Computed values

## Ba$_{2}$AgO$_{4}$(001) in #139, 19.3 Å film
r2SCAN+rVV10 results
remark: doubtful: it includes the strain energy of another functional's geometry
E$_{surf}$: 0.67 J/m2

## Co$_{2}$AgCu(11-20) in #166, 3.9 Å film
r2SCAN results
E$_{surf}$: 1.67 J/m2

## CsLiCdO$_{2}$(010) in #2, 22.5 Å film
HSEsol results
remark: doubtful: it includes the strain energy of another functional's geometry
E$_{surf}$: 0.56 J/m2

## Ca$_{2}$CdSbBi(100) in #36, 4.7 Å film
PBEsol results
E$_{surf}$: 0.74 J/m2